Computed values

Formula	Space group	Case	Theory	Remark	Result
monoclinic HfO2	No. 14	complex formed by S replacing O and Ti replacing Hf (SO–TiHf)	DFT-HSE06	-	metastable trap level E_t − E_v (4+/3+) 2.72 eV; metastable trap depth E_c − E_t (4+/3+) 2.97 eV; metastable trap level E_t − E_v (3+/2+) 1.02 eV; metastable trap depth E_c − E_t (3+/2+) 4.66 eV; metastable trap level E_t − E_v (2+/1+) 2.63 eV; metastable trap depth E_c − E_t (2+/1+) 3.06 eV
β-Ga2O3	-	O vacancy diffusion, charge state +2	DFT-r2SCAN	not checked against measurements	migration barrier for a nearest-neighbor hop of 2.61 Å 1.64 eV
cubic Mg3P2	-	Li in an interstitial position (Li_{i}), in the growth regime where the defect forms most readily	r2SCAN with HSE06 band edges	-	E_f(q = +1, E_F = E_VBM) -1.72 eV; E_f(q = 0, E_F = E_VBM) 0.48 eV
Sr3NiInO6 (strontium nickel indium oxide)	No. 15	(010) face, 2 Sr termination above 2 O, from the bulk band edges	r2SCAN+U	-	ionization energy 3.15 eV
RbMoO3(IO3)	Pna21	O vacancy, site 4a at 0.06 0.52 0.97	r2SCAN with HSE06 band edges	further charges may be stable	ZPL (h⁺ capture at q = +1) 2.62 eV; Franck–Condon shift for hole capture at charge +1 0.78 eV; ⟨ħω⟩ (h⁺ capture, initial q = +1) 81 meV; classical nonradiative hole-trapping barrier (defect charge +1 before capture) 1.08 eV; emission peak energy for radiative hole capture in charge state +1 1.84 eV; FWHM at room temperature of the luminescence from hole capture by a centre of charge +1 0.62 eV
Ca2GeN4Si	No. 82	vanadium replacing Ge	DFT-HSE06	-	trap level E_t − E_v (1+/0) 2.50 eV; trap depth E_c − E_t (1+/0) 2.51 eV; trap level E_t − E_v (0/1-) 3.15 eV; trap depth E_c − E_t (0/1-) 1.85 eV; trap level E_t − E_v (1-/2-) 4.53 eV; trap depth E_c − E_t (1-/2-) 0.48 eV
LiCaNiF6 (lithium calcium nickel fluoride)	No. 163	neutral vacancy on the F sublattice (VF), F-rich conditions	r2SCAN+U	-	energy of formation 2.05 eV
zinc-blende BeSe	No. 216	Cu replacing Be (CuBe)	DFT-HSE06	further charges may be stable	trap level E_t − E_v (0/1-) 1.11 eV; trap depth E_c − E_t (0/1-) 2.39 eV
MgBeO2 (magnesium beryllium oxide)	No. 33	small hole polaron	DFT-r2SCAN	-	self-trapping energy 0.82 eV; energy level above the valence band maximum 2.89 eV; structural distortion energy ΔE_dist 2.07 eV; migration barrier 0.20 eV
chalcopyrite BeGeP2	-	Al replacing Ge (AlGe), in the growth regime where the defect forms most readily	r2SCAN with HSE06 band edges	-	defect formation energy with E_F halfway between the VBM and CBM 0.18 eV
zinc-blende InP	-	complex formed by C replacing P and O replacing P (CP–OP)	DFT-r2SCAN	-	minimum energy found with respect to the nearest pair for charge 0 and defect–defect distance 5.91 Å 0.19 eV
RbLaW2O8	C2/m	interstitial O	r2SCAN with HSE06 band edges	-	trap level E_t − E_v (2+/1+) 0.43 eV; trap depth E_c − E_t (2+/1+) 4.77 eV; trap level E_t − E_v (1+/0) 1.29 eV; trap depth E_c − E_t (1+/0) 3.90 eV; trap level E_t − E_v (0/2-) 2.95 eV; trap depth E_c − E_t (0/2-) 2.25 eV